Computed values

DFT (r2SCAN) predicts that tetragonal Ir₃RuSc₄ (No. 139) has an a of 4.529 Å, a cell parameter along the c axis of 12.83 Å, a ρ_calc of 10.82 g/cm³ and a mean nearest-neighbor separation of 2.770 Å.